First-principles data

1. CaRhSb2 (R3m), Bi substituting for Sb (site 2 of 2), 1 in 16: LDA (remark: doubtful: it includes the strain energy of another functional's geometry) substitution energy E_sub 0.36 eV
2. Br2ClY (No. 12), Te at the Br position (Te_Br), 1 in every 16 substituted: r²SCAN+D3(BJ) substitution energy E_sub 2.95 eV
3. Sr2Pd4P3Sb (P-4m2), Sn substituting for Sb, 1 in 4: PET-OMAD-S (machine-learned potential) substitution energy E_sub -0.07 eV
4. AgCsS3Te (No. 14), Cd at the Ag position (Cd_Ag), 1 in every 4 substituted: PET-OMat-S (machine-learned potential) substitution energy E_sub -0.57 eV
5. scheelite CaO4W, Mg at the W position (Mg_W), 1 in every 8 substituted: SOGGA (remark: doubtful: it includes the strain energy of another functional's geometry) substitution energy E_sub 9.48 eV
6. L12 Co3V, Zr at the vanadium position (Zr_V), 1 in every 8 substituted: r2SCAN substitution energy E_sub 0.45 eV
7. majindeite (Mg2Mo3O8), Ga at the Mo position (Ga_Mo), 1 in every 6 substituted: PBEsol (remark: doubtful: a label or description may not fit the structure that was computed) substitution energy E_sub 1.30 eV
8. α′-CoFe, Li at the Fe position (Li_Fe), 1 in every 16 substituted: PBEsol substitution energy E_sub 0.17 eV
9. AtH4N (No. 215), O at the N position (O_N), 1 in every 8 substituted: SOGGA (remark: doubtful: it includes the strain energy of another functional's geometry) substitution energy E_sub 3.11 eV
10. Te3Tl5 (No. 140), P at the Te position (P_Te) (10-fold site), 1 in every 12 substituted: SevenNet-0 (machine-learned potential) substitution energy E_sub 1.54 eV
11. Hf2VTe6 (P-1), Fe substituting for V, 1 in 4: PET-OMat-S (machine-learned potential) (remark: doubtful: it includes the strain energy of another functional's geometry) substitution energy E_sub 1.05 eV
12. CoIn (No. 191), Ga at the In position (Ga_In) (site 2 of 2), 1 in every 18 substituted: SOGGA (remark: doubtful: it includes the strain energy of another functional's geometry) substitution energy E_sub -0.41 eV
13. MgPb4Se5 (C2/m), Li substituting for Pb (site 1 of 2), 1 in 12: PBEsol (remark: doubtful) substitution energy E_sub -0.55 eV
14. In4SbTe3 (No. 139), Se at the Te position (Se_Te) (site 2 of 2), 1 in every 12 substituted: OFR2 (remark: doubtful: it includes the strain energy of another functional's geometry) substitution energy E_sub -0.32 eV
15. Cu2GaZr (No. 225), Hg at the Ga position (Hg_Ga), 1 in every 8 substituted: BEEF-vdW (remark: doubtful) substitution energy E_sub 0.87 eV
16. Nb2Se3Te (P-6m2), Cl substituting for Te, 1 in 6: r²SCAN+D3(BJ) substitution energy E_sub -1.70 eV